Computed values

GGA-PBEsol run on monoclinic Cs2Li2Cd2Te3Se [#5] finished: longitudinal speed of sound in a polycrystal = 2.701 km/s, transverse speed of sound in a polycrystal = 1.548 km/s, elastic Debye temperature = 162.3 K
MGGAC run on monoclinic NaTlTeSe4 [#8] finished: computed band gap = 1.18 eV
WC run on Mn2FeAl [P4/mmm] finished: net magnetic moment = 1.38 μB per atom
GGA-PBEsol run on monoclinic Li2Ga2S3Se [#5], under +4.5% shear between [001] and [010] finished: lowest optical phonon at the zone centre (negative if imaginary) = 90.00 cm⁻¹, mean electronic relative permittivity = 5.307, long-wavelength refractive index (mean over directions) = 2.304
GGA-PBEsol run on tetragonal CaAu2Ag2 [#139] finished: formation energy = -0.34 eV per atom
PET-OMAD-S+D3(BJ) (machine-learned potential) run on NiAs-type MgSe [#194], +1.5% equibiaxial strain in (0001) finished: energy relative to the unstrained cell = 3.901 meV/atom, mean in-plane stress, positive in tension = 2.097 GPa
vdW-DF-cx run on As2S2Se [R-3m] finished: mean electron effective mass = 0.15 electron masses
r²SCAN run on HfHgS2 [P3m1] finished: volume = 26.8 Å³ per atom
rVV10 run on monoclinic TiSn3Se8 [#10], +1.2% [100] uniaxial strain finished: density of states within about 0.4 eV of the Fermi level = 0.362 states/eV per atom, energy relative to the unstrained cell = 0.876 meV/atom, uniaxial stress, positive in tension = 0.918 GPa
HSE run on Ti6HfNb2In3 [Cmmm], +2.4% biaxial strain in the (001) plane, other dimensions held finished: density of states within about 0.4 eV of the Fermi level = 0.759 states/eV per atom, energy relative to the unstrained cell = 17.49 meV/atom, mean in-plane stress, positive in tension = 5.864 GPa
DFT-LDA run on cubic Hf3InB [#221] finished: lowest optical phonon at the zone centre (negative if imaginary) = 118.2 cm⁻¹
PBEsol+DMFT run on orthorhombic Zr2MoSi6 [#21] finished: largest lasting moment of a d shell in the paramagnet = 0.048 μB, largest instantaneous moment of a d shell = 1.730 μB, mass enhancement of the quasiparticles = 1.028